Q: What does r²SCAN+U give for Cr2Ti2O7 (P21/c, monoclinic)?
A: The maximum local magnetic moment is 2.32 μB, the μ_0M_s is 0.00 T and the ferromagnetic stabilization energy relative to the lowest competing magnetic order is -6 meV per magnetic atom.